[r²SCAN] low-density a-InGaZnO4 (ρ = 5.24 g/cm³), H atom (of a hydroxyl; nearest O at 0.971 and 2.09 Å; its O has Zn at 2.05 Å (which has 5 O), In at 2.15 Å (6 O)) at interstitial H (charge -1; as a hydroxyl; nearest metals Zn at 2.7 Å, In at 2.7 Å, Ga at 3.0 Å, Ga at 3.1 Å and In at 3.2 Å) (remark: such values missed their lab check, which had only other elements; a learned potential made the glass; metals trap two of the electrons, and in HSE06 such forms are almost never as stable as charge +1; includes a lasting rearrangement of the glass): quadrupole coupling C_Q of ²H = 0.280 MHz, field-gradient asymmetry η = 0.04